Simulation summary

TlMnOSe [P4/nmm] | PBEsol+U+SOC | magnetization M: 1.00 μB/atom
K3MoS4 [I-43m] | vdW-DF-cx | magnetization M: 0.09 μB/atom
ordered Mn2Ga0.5Al0.5N [P-6m2], fixed Ti4GaAlN2 cell | PBEsol | magnetization M: 1.08 μB/atom
VWS3Se [P3m1] | LDA | magnetization M: 0.08 μB/atom
FeNb2S6 [Cm], Cm order with 56% unlike pairs | HSE06+D3(BJ) | magnetization M: 0.05 μB/atom
As1 Mn1 Pd5 [P4/mmm], moments aligned in the same direction | LDA | magnetization M: 0.62 μB/atom
Co3 Mo4 Ni1 Rh8 [Cm], +2% (010) biaxial strain | optB88-vdW | magnetization M: 0.11 μB/atom
MnCoFe2Ni2 [P2/m], on the lattice of MnCoPt2Ni2 | HSE06 | magnetization M: 2.36 μB/atom
La1 O6 Os1 Ra2 [Fm-3m], +3% biaxial strain in (001), no Poisson relaxation | r2SCAN | magnetization M: 0.30 μB/atom
Cu1 Fe2 O8 Sr3 [Pmmm] | optB88-vdW | magnetization M: 0.51 μB/atom
Co7 Fe2 Pt3 [C2/m] | SOGGA | magnetization M: 1.58 μB/atom
Hg2 U1 [P6/mmm], +3.6% (0001) biaxial strain | LDA | magnetization M: 1.04 μB/atom
Cu3 V1 [Pm-3m] | r2SCAN | magnetization M: 0.85 μB/atom
Se3 V2 [R-3] | PBEsol+SOC (remark: doubtful: the run may have ended in a false, metastable or unconverged electronic or spin state) | magnetization M: 0.20 μB/atom
Br5 Cs2 Ir1 [P4/mmm] | PBEsol | magnetization M: 0.00 μB/atom
lanthanum ferrite [P4/mbm] | optB88-vdW+U+SOC | magnetization M: 1.00 μB/atom; vs observed: LaFeO3 (orthorhombic perovskite, Pnma): saturation moment per atom 0.0088 μB (single crystal, in a saturating field, weak ferromagnetic moment of canted antiferromagnet)